DFT results

According to r²SCAN, Ag4YSi2 (Cmmm, #65) has an average Y Bader charge of 1.74 e, an average Ag Bader charge of -0.22 e and an average Si Bader charge of -0.42 e.